PBEsol at r²SCAN's lattice gives a tin–fluorine defect pair (Sn_Ge–F_i) in zinc-blende Si0.5Ge0.5 (F-43m) (ordered alloy, charge state -1, C_3v symmetry) (remark: may depend on the cell's size and k-points) a bond length F-Si (at the defect) of 1.852 Å.